2H-Si, +1% uniaxial strain along [0001], other dimensions held by WC -> strain energy 1.296 meV per atom, applied uniaxial stress (σ > 0 for tension) 2.032 GPa
2H-SnS2 in P-3m1, +1.6% uniaxial strain along [11-20] by r2SCAN+rVV10 -> strain energy 2.179 meV per atom, applied uniaxial stress (σ > 0 for tension) 1.875 GPa